First-principles data

[RPBE] Al diffusion along the Σ7 (21-30)[0001] symmetric tilt grain boundary in hcp Ru (remark: the same calculation in r2SCAN missed its lab check; may depend on the cell's width): activation energy in the easiest direction minus the bulk value = -2.10 eV, Qgb − Qv + E_seg (minimum over directions, E_seg < 0 for segregation) = -2.81 eV
[DFT (PBEsol)] Ru migration along the Σ5 (310)[001] symmetric tilt grain boundary in fcc Ir (remark: the same calculation in r2SCAN missed its lab check; not relaxed in its magnetic state): activation energy in the easiest direction minus the bulk value = -2.49 eV, Qgb − Qv + E_seg (minimum over directions, E_seg < 0 for segregation) = -2.56 eV